DFT results

Formula & Theory & Energy referenced to the starting point [eV] \\
\hline
Si: the Si(001) surface with 2 B, 1 Si and 3 H added, structure b8f558 & r2SCAN & -7.84 \\
HfO2: polar orthorhombic HfO2 with 3 Si and 1 H added, and 3 Hf removed, in charge state −1, structure 3ddeb6 & PBEsol & -0.07 \\